* initially clean Mo(100) with 2.5 Cl atoms added per nm², recoil ejection of MoCl from the surface, kick along the outward normal to the group MoCl as a whole with ligands that it shared with its neighbours, which has 9 Mo-Mo and 1 Cl-Mo bonds to the surface and whose Mo lies 2.12 Å below the highest atom, 0.79 nm² cell at 0 K, one trajectory after a recoil of 8.093 eV: r2SCAN molecular dynamics magnetic moment summed over the atomic spheres of the MoCl at 177.6 fs 3.94 μ_B, magnetic moment summed over the atomic spheres of the MoCl at 226.72 fs 4.04 μ_B